PBE0-D3(BJ)/SMD//B3LYP-D4 gives the Si–N bond-breaking reaction between NH2O⁻ and a cluster mimicking silicon nitride (SiF3-NHSiH3) under aqueous conditions (3 extra explicit H2O, [etchant] = 1 M, associative pathway) (remark: this method missed its lab check) a Gibbs energy of the reactant complex relative to the separated reactants (25 °C) of -0.6 kJ/mol, a Gibbs energy of the first transition state relative to the separated reactants (Si-N forms and H transfer, 25 °C) of 15.3 kJ/mol, a Gibbs energy of the first intermediate relative to the separated reactants (adduct, 25 °C) of -43.2 kJ/mol, a Gibbs energy of the second transition state relative to the separated reactants (Si-O forms and Si-N breaks, 25 °C) of -11.1 kJ/mol, a Gibbs energy of the second intermediate relative to the separated reactants (adduct, 25 °C) of -62.8 kJ/mol and a Gibbs energy of the third transition state relative to the separated reactants (Si-O forms, 25 °C) of -19.3 kJ/mol.

HSE predicts that a Tc-for-Hf substitution in m-HfO2 (total magnetic moment 3 μB for q = 0 and 2 μB for q = -1) (remark: such barriers missed their lab check, and real ones can be far lower) has a Marcus capture barrier (electron capture at charge 0) of 0.27 eV.

optB88-vdW//rev-vdW-DF2 predicts that AlH2(iPr-amd) adsorbed on Co(0001) (iPr-amd: N,N'-diisopropylacetamidinate) (remark: the same calculation in rev-vdW-DF2 missed its lab check on binding energies) has a harmonic free energy of adsorption at 10 Pa (200 °C) of -0.61 eV, a harmonic free energy of adsorption at 10 Pa (300 °C) of -0.28 eV and a harmonic free energy of adsorption at 10 Pa (400 °C) of 0.03 eV.

ωB97M-V//ωB97X-D3(BJ) gives the breakup of the free negative ion MoClBr2⁻ into MoBr2⁻ and Cl fragments (remark: not checked against measurements) a dissociation energy at 0 K of 3.99 eV.

ωB97M-V//ωB97X-D3(BJ) predicts that the product complex of the gas-phase ligand exchange Ir(acac)(cod) + AlH3 → IrH(cod) + AlH2(acac) (singlet; acac: acetylacetonate, cod: 1,5-cyclooctadiene) (remark: not checked against measurements) has an enthalpy at 298 K relative to the separated reactants of -294.4 kJ/mol.

r²SCAN gives an O atom (bonded to 1 In and 3 Zn; 3.72 Å from the defect) at interstitial H (charge -1; as H on metal; nearest metals Zn at 1.7 Å, In at 1.9 Å, Zn at 2.6 Å, Zn at 2.8 Å and Zn at 3.2 Å) in a-In-Zn-O (cation ratio In:Zn = 1:3) (remark: such values missed their lab check; a learned potential made the glass; usually not the lowest form at this charge) a quadrupole coupling C_Q of ¹⁷O of -2.55 MHz and a field-gradient asymmetry η of 0.70.

r2SCAN+rVV10 gives one Sr atom on free-standing pristine monolayer 1T-HfSe2 (where it lands) (remark: the spin state depends on the k-mesh) a Hirshfeld moment of Sr of 0.02 μB and a net spin moment of 2 μB.

r2SCAN with semicore states predicts that an O atom (bonded to 2 In, 1 Ga and 1 Zn at 1.84 to 2.35 Å) in amorphous InGaZnO4 (defect-free, quenched sample 7) (remark: such values missed their lab check; a learned potential made the glass) has a quadrupole coupling C_Q of ¹⁷O of -2.62 MHz.

rev-vdW-DF2//r2SCAN+rVV10 gives the reaction [C4H9S]* + Mo(NMe2)4 → NMe2* + [C4H9S]Mo(NMe2)3 (Mo(NMe2)4 = tetrakis(dimethylamido)molybdenum) at a full inhibitor layer of butanethiol (bound by BuSH → C4H9S* + ½ H2; 5.6 per nm²) on bare TiN(100) surface (surface cell area 1.78 nm²) (remark: not checked against measurements; from a constrained structure, not a true saddle; its electronic state is in doubt; the reference layer relaxed to a lower form) a transition-state energy (relative to the separated reactants) of 7.05 eV and an activation barrier (from the adsorbed state) of 7.61 eV.

rev-vdW-DF2 predicts that adsorbed CH3CH2CHC on Ni(111) has a shortest bond from adsorbate C to surface Ni of 1.84 Å and a longest C-C bond length within the adsorbate of 1.53 Å.

r2SCAN+rVV10 gives RuCpEt(CO)2 adsorbed on β-Si3N4(0001) with 6.0 NH2 and 6.0 NH per nm² (molecular adsorption, coverage 0.67 nm⁻²) a deformation energy of the surface of 0.01 eV, a deformation energy of the adsorbate of 0.02 eV, an interaction energy of the deformed adsorbate and surface of -0.65 eV and a nonlocal dispersion term of the adsorption energy of -0.40 eV.

r²SCAN gives In2O3 (cubic, Ia-3) with a substitutional Al content of 9.5×10²⁰/cm³ (3.12% of In lattice sites) (charge-neutral periodic doping, site bonded to 6 oxygen atoms, cell fixed to the undoped r2SCAN lattice, dopant site symmetry -3, no spin-orbit interaction) (remark: not checked against measurements; another form is close in energy, and other methods may prefer it) a dopant scattering potential for electrons (rms matrix element times cell volume, between states 0.62 Å⁻¹ apart and 1.21 eV from the band edge) of 22 eV Å³.